SiCl3CH3* → CH3* + SiCl3* on Ni(111) / harmonic transition-state theory on r²SCAN+rVV10//rev-vdW-DF2 (remark: the same calculation in rev-vdW-DF2 missed its lab check on barriers; the path may rise further; only an estimate, as no saddle converged; further bonds break past the saddle) / base-10 logarithm of the forward reaction rate constant in s⁻¹ at 200 °C 9.0 / base-10 logarithm of the forward reaction rate constant in s⁻¹ at 300 °C 9.5 / base-10 logarithm of the forward reaction rate constant in s⁻¹ at 400 °C 9.8 / log10 k_b (s⁻¹ per site, unit coverages) at 300 °C 2.3 / log10 of the reactive sticking coefficient at 300 °C -1.4
polar dissociation of an isolated SnHBr2 molecule to SnBr2⁺ and H⁻ by electron impact / B2GP-PLYP-D3(BJ)//ωB97X-D3(BJ) (remark: not checked against measurements) / thermodynamic threshold energy at 0 K 9.92 eV
amorphous GaZnO_x (Ga/Zn = 1/2), 11 non-hydroxyl O atoms (those within 4 Å of the defect) at interstitial H (charge -1; as a hydroxyl; nearest metals Zn at 2.4 Å, Ga at 2.5 Å, Zn at 2.5 Å, Zn at 2.5 Å and Ga at 3.0 Å) / r²SCAN (remark: not checked against measurements; a learned potential made the glass; metals trap two of the electrons, and in HSE06 such forms are almost never as stable as charge +1; without the cell's charged background, about 0.2 eV higher per unit of positive charge) / mean initial-state chemical shift in O 1s binding energy with respect to the same sites in the defect-free host -0.11 eV
gas-phase reaction SbH2(NMe2) → SbH + HNMe2 / transition-state theory on ωB97M-V//PBE0-D3(BJ) (remark: not checked against measurements; the products need a change of spin) / log10(k∞/s⁻¹) at 200 °C -5.9 / log10(k∞/s⁻¹) at 300 °C -2.5 / log10(k∞/s⁻¹) at 400 °C -0.2
diamond cubic Si (Fd-3m, cubic), interstitial Pt (Pt_i), zero net charge / PBEsol (partly with r²SCAN force constants) + T-matrix and Boltzmann transport (remark: the same calculation in r2SCAN missed its lab check; from a small supercell, whose images affect the defect strongly; rough, as an atom is too loosely held to be harmonic; rough, as it relaxed to another structure than r2SCAN's; that move may be an artifact of one k-point; rough, as its distortion may be an artifact of one k-point) / lattice thermal conductivity κ_L (300 K, 1e17 defects/cm³) 130 W m⁻¹ K⁻¹ / κ_ph (T = 300 K, n_def = 1 × 10¹⁸ cm⁻³) 119 W m⁻¹ K⁻¹ / lattice thermal conductivity κ_l (300 K, 1e19 defects/cm³) 84.3 W m⁻¹ K⁻¹ / κ_L at 300 K with 1 × 10²⁰ defects/cm³ 35.9 W m⁻¹ K⁻¹
InGaZnO4 in the amorphous state, In atom (bonded to 6 O at 2.17 to 2.36 Å), undefected host, quenched structure no. 1 / LAK on r²SCAN geometries (remark: such values missed their lab check, which had only other elements; a learned potential made the glass; the sign means little, as η is near 1) / C_Q(¹¹⁵In) 101 MHz
surface reaction SiH2N(CH3)2(a) → N(CH3)2(a) + SiH2(a) over Ni-terminated Ni2Si(100) (δ phase, axes b < a < c) / RPBE//rev-vdW-DF2 / forward activation barrier from the adsorbed reactant 1.48 eV
amorphous HfO2 with 6.7×10¹⁴ OH/cm², tetrakis(tert-butoxo)hafnium adsorbed on a full inhibitor layer of butanethiol (bound by BuSH + OH* → C4H9S* + H2O; 3.3 per nm²), slab cell with a surface area of 1.19 nm² / HSE06-D3(BJ)//r²SCAN+rVV10 (remark: not checked against measurements; crowded by its periodic images; one patch of a glass that a learned potential made) / adsorption energy of the intact molecule, negative when bound -1.11 eV
SiF4 on Si-CH3-terminated α-cristobalite SiO2(101) (4.9 Si-CH3 per nm²), not dissociated, surface concentration 0.61E14 cm-2 / rev-vdW-DF2//r²SCAN+rVV10 (remark: not checked against measurements) / E_ad (negative values indicate attraction to the surface) -0.17 eV
non-crystalline In–Ga–Zn oxide with [In]:[Ga]:[Zn] = 5:1:3, O atom (neighbours Zn at 1.99 Å (which has 4 O), Zn at 1.99 Å (4 O), Ga at 2.05 Å (5 O), In at 2.10 Å (5 O)), pristine, quenched model 3, 1 eV broadening, energies calibrated against the measured ZnO peak / r²SCAN with half a core hole (remark: not checked against measurements; a learned potential made the glass) / O K-edge absorption cross section at the 1st of 4 peaks 1.02 Mb / σ_abs at O K-edge peak 2 of 4 1.02 Mb / O K-edge XAS peak height (absolute cross section, 3rd of 4 peaks) 1.00 Mb / cross section at the 4th of 4 maxima in the O K-edge XANES 0.62 Mb
trisilylamine adsorbed on Si0.5Ge0.5(100)-(2×1), with one Cl on each dimer atom, not dissociated, surface concentration 0.82E14 cm-2 / ωB97M-V//r²SCAN+rVV10 (remark: not checked against measurements; one random arrangement of the alloy; at best metastable, as a reacted form is lower in r2SCAN+rVV10) / E_ad (negative values indicate attraction to the surface) -0.45 eV
the gas-phase dissociative electron attachment e⁻ + WSF4 → WF4⁻ + S / B2GP-PLYP-D3(BJ)//ωB97X-D3(BJ) (remark: not checked against measurements) / thermodynamic threshold energy at 0 K 3.14 eV
Ag(111) (clean surface), ordered monolayer of the phosphonic acid C10H6F17O3P (R-PO(OH)2 → RPO3H* + ½ H2, R = 1H,1H,2H,2H-perfluorodecyl), Γ = 2.32 molecules nm⁻², 1/cell / r²SCAN+rVV10 on rev-vdW-DF2 geometries (remark: not checked against measurements) / reaction energy per molecule relative to the uncoated surface and gas-phase molecules (negative = favorable) -2.07 eV / WF of the uncoated surface 4.53 eV
polar orthorhombic (Pca21) ZrO2 with Sc on 6.25% of the cation sites and compensating vacancies on 1.56% of the O sites, (111) film at +3% biaxial strain, one quasi-random Zr30Sc2O63 cell, uniform polarization reversal through the tetragonal structure / r²SCAN (remark: the same calculation in r2SCAN+rVV10 missed its lab check; the polar phase is strongly distorted; probably an upper bound; the tetragonal structure is distorted; real films switch at far lower fields) / intrinsic coercive field from the maximum slope of the switching path, forward 6.0 MV/cm / backward intrinsic coercive field (maximum-slope estimate from the switching path) 2.2 MV/cm
amorphous InGaO_x (In/Ga = 3/1), O atom (bonded to 4 In; 3.27 Å from the defect) at an O vacancy holding two H (charge +2; as one H on metal and a hydroxyl; the missing O was bonded to 3 In; nearest metals In at 1.8 Å, In at 2.2 Å, In at 2.3 Å, In at 3.7 Å and In at 3.7 Å) / HSE06 on r²SCAN geometries (remark: such values missed their lab check; a learned potential made the glass; the sign means little, as η is near 1) / C_Q(¹⁷O) -0.67 MHz
Cl atom loss from gaseous ZnClI to form ZnI / PBE0-D3(BJ)//ωB97X-D3(BJ) (remark: not checked against measurements) / bond dissociation energy (BDE) at 0 K 4.24 eV